With AM05, we obtain for ordered Mg$_{0.4}$Hg$_{0.6}$S in I-4m2 a calculated bandgap energy of 0.7 eV.
Calculations on Pd3Cu2 in R-3m with DFT (LDA) yield a calculated bandgap energy of 0.0 eV.
With DFT (r2SCAN), we obtain for Cd$_{6}$SSe$_{2}$Te$_{3}$ in Pm a calculated bandgap energy of 0.9 eV.
Calculations on In$_{3}$O$_{6}$Sc in R-3 with hybrid DFT (HSE06) yield a calculated bandgap energy of 3.4 eV.
With PBEsol+DMFT, we obtain for Al$_{4}$CuMn$_{3}$ in Pmmm (biaxial ε$_{∥}$ = -2.4%, (001) plane) a calculated bandgap energy of 0.0 eV.
With r2SCAN50, we obtain for Ag2ZnSnS4 in C2 a calculated bandgap energy of 4.2 eV.
Calculations on CFeSi in C2/m (spin polarisation off) with WC yield a calculated bandgap energy of 0.0 eV.
With DFT (PBEsol), we obtain for InAl3N2P2 in P3m1 (on the lattice of GaAl3N2P2) a calculated bandgap energy of 0.0 eV.